First-principles data

| Compound | Space group | System | Method | Remark | Result |
|---|---|---|---|---|---|
| Mg3CdZn3O7 | No. 8 | neutral O vacancy (V_O) (site 4 of 7), 28-atom cell, from the pure elements | GGA-PBEsol | - | E_f 3.08 eV |
| La2ZnGa2 | C2/m | neutral Ga interstitial, 30-atom cell, from the pure elements | PET-OMAD-S (machine-learned potential) | - | E_f 0.17 eV |
| 2H-barium nickelate | No. 194 | Au substitutional on Ni (Au_Ni), 1 in 6 | M06-SX | - | calculated HOMO-LUMO gap 1.779 eV; net spin magnetic moment per cell 1 μB; max. atomic spin moment m_s 0.446 μB |
| BaRa3Te4 | No. 221 | - | GGA-PBEsol | - | static dielectric constant ε_0 13.1 |
| Pd5Ag2 | C2/c | (100) surface, 12.3 Å film | r²SCAN | - | electronic DOS in a window of about ±0.2 eV centered on the Fermi energy 1.384 states/eV per atom |
| YScN2 | No. 25 | - | rev-vdW-DF2 | - | calculated HOMO-LUMO gap 0.101 eV |
| V3Mo8 | No. 12 | Nb substitutional on vanadium (Nb_V) (site 2 of 2), 1 in 9 | GGA-PBEsol | - | electronic DOS in a window of about ±0.4 eV centered on the Fermi energy 0.572 states/eV per atom |
| Co2In3AgCu4 | No. 38 | - | HSE | doubtful: it includes the strain energy of another functional's geometry | formation energy from the elements 0.08 eV per atom |
| Nb6O | No. 12 | - | GGA-PBEsol | - | electronic DOS in a window of about ±0.4 eV centered on the Fermi energy 0.695 states/eV per atom |
| Mg2HfTiN4 | No. 10 | - | r²SCAN | - | lattice parameter a 5.351 Å; unit-cell edge length b 3.099 Å; unit-cell edge length c 5.357 Å; density ρ 6.563 g/cm³; mean nearest-neighbour distance 2.151 Å; average distance from N to its 6 nearest neighbors 2.189 Å |
| K2PbZrSe4 | P2/m | - | revM06 | - | calculated widest gap in the density of states around E_F 2.595 eV; calculated HOMO-LUMO gap 2.595 eV |
| Cd4ZnS4Te | No. 44 | - | TM | - | calculated smallest direct gap 0.663 eV |
| In5As2Sb3 | No. 12 | - | LDA | - | electronic DOS in a window of about ±0.4 eV centered on the Fermi energy 0.500 states/eV per atom |
| scheelite-type BaMoO4 | I41/a | Ce substituting for Ba, 1 in 4 | PBEsol+SOC | - | net spin magnetic moment per cell 1.925 μB; max. atomic spin moment m_s 0.942 μB; maximum absolute site-resolved orbital moment m_orb 0.959 μB |
| V8O | No. 136 | - | HSE | - | calculated bandgap 0.00 eV |
| Ga5AlP4As2 | No. 8 | - | GGA-PBEsol | - | polycrystalline longitudinal sound velocity 5.804 km/s; speed of sound (shear waves, polycrystal) 3.362 km/s; Debye characteristic temperature from elastic data 402.9 K |
| TaNb2Mo2Si10(010) slab | No. 69 | 8.0 Å film | r²SCAN+D3(BJ) | - | electronic DOS in a window of about ±0.2 eV centered on the Fermi energy 0.398 states/eV per atom |
| chalcopyrite silver gallium selenide | - | Re substitutional on Ga (Re_Ga), 1 in 8 | MACE-MPA-0 (machine-learned potential) | - | ΔE_sub 3.38 eV |
| Sc5CoZn4 | No. 123 | Al substitutional on Zn (Al_Zn) (8-fold site), 1 in 16 | GGA-PBEsol | - | ΔE_sub -0.13 eV |
| Sc4As3Te | Cmmm | S substituting for Te, 1 in 4 | HSE | - | ΔE_sub -1.40 eV |
| Pd4Ag5(001) slab | No. 139 | 6.0 Å film | LDA | doubtful: it includes the strain energy of another functional's geometry | surface energy γ 1.78 J/m^2 |
| Y5AgCu2 | No. 140 | neutral Y vacancy (V_Y) (12-fold site), 32-atom cell | r²SCAN+SOC | - | electronic DOS in a window of about ±0.4 eV centered on the Fermi energy 1.116 states/eV per atom |
| In7P4As2Sb | No. 44 | Sn substitutional on In (Sn_In) (site 6 of 7), 1 in 14 | HSE | - | ΔE_sub 1.35 eV |
| MoPt2SiGe2(110) slab | No. 26 | 9.9 Å film | r²SCAN+rVV10+SOC | doubtful: it includes the strain energy of another functional's geometry | surface energy γ 2.07 J/m^2 |